transition-state theory on rev-vdW-DF2//r2SCAN+rVV10 predicts that the reaction SiH2Br2(g) → SiH2Br* + Br* (dissociative adsorption) at the two atoms of one dimer (bare Si and bare Si) on Si(001) 2x1 (rest of the surface covered with Cl) (2.36 nm² cell) (remark: r2SCAN+rVV10 missed its lab check on barriers) has a decadic logarithm of the unimolecular rate constant (s⁻¹) for reaction of the adsorbed complex at 1000 °C of 11.6.